With DD-PBE0 on HSE06 geometries, we obtain for F on C's site in 4H-SiC [P63mc] (4H polytype, charge +2, spin 1/2, on the quasi-cubic site of C, about Cs symmetry, nucleus: C with 4 Si at 1.87 to 1.89 Å, 4.55 Å from the atom with the most spin, mean of 2 alike) (remark: this charge is never the stable one) an isotropic ¹³C hyperfine coupling a of 17.7 MHz, an axial ¹³C hyperfine coupling b (A∥ = a + 2b) of 0.55 MHz and a net spin on the atom (in its Voronoi cell) of 0.009 electrons.